Calculated properties

Q: What does r2SCAN with half a core hole give for an O atom (of a hydroxyl; neighbours Ga at 1.88 Å (which has 4 O), Zn at 2.10 Å (5 O), Zn at 2.23 Å (5 O); H at 0.973 Å; 0.97 Å from the defect) at interstitial H (charge +1; as a hydroxyl; nearest metals Ga at 2.4 Å, Zn at 2.5 Å, Zn at 2.7 Å, Zn at 2.8 Å and Ga at 2.9 Å) in amorphous form of InGaZnO₄ (broadened by 1 eV, energy scale aligned to the experimental peak of ZnO) (remark: such values missed their lab check; a learned potential made the glass; includes a lasting rearrangement of the glass)?
A: The leading-edge position of the O K-edge XAS at σ_abs = 0.25 Mb is 534.48 eV, the center of mass of the O K-edge XAS spectrum between 528 and 548 eV is 540.21 eV, the 1st peak energy in O K-XANES (of 2 peaks) is 537.9 eV and the E_peak (O K-edge XAS, 2nd of 2 peaks) is 546.8 eV.